Calculated properties

Q: What does WC give for tantalum monocarbide [P63/mmc, #194] (started as NiAs type)?
A: The electronic density of states near the Fermi level (within about 0.2 eV) is 0.403 states/eV per atom and the avg. Fermi velocity vF is 4.747 10⁵ m/s.

Task: estimate the HSE06 result for BaHfAs2O8 [C2/m, #12] (remark: doubtful).
Answer: reciprocal of the direction-averaged inverse hole effective mass 3.669 m₀

Q: What does HSE06 give for LiBi4Nb3O14 [C2/c, #15] (+3% shear strain between [001] and [010])?
A: The mean distance to the closest neighbouring atom is 1.975 Å, the smallest first-neighbour distance of niobium is 1.849 Å and the longest Nb bond length in the first coordination shell is 2.229 Å.

Task: estimate the r2SCAN+rVV10 result for vanadium(IV) telluride [P-3m1, #164] (remark: doubtful: the cell is unstable against strain in DFT).
Answer: stiffness matrix element C11 21.93 GPa, stiffness matrix element C12 87.60 GPa, stiffness matrix element C13 24.33 GPa, stiffness matrix element C33 33.29 GPa and stiffness matrix element C44 24.26 GPa